Q: What does vdW-DF-cx give for CaAuMnSi2 in I-4m2?
A: The cell volume per atom is 17.8 Å^3/atom.

Q: What does HSEsol give for SrNiAuZn2 in Cmcm (remark: doubtful)?
A: The SrAu2Zn2–SrNi2Zn2 mixing energy (I4/mmm endmembers as reference) is -14.40 meV atom⁻¹.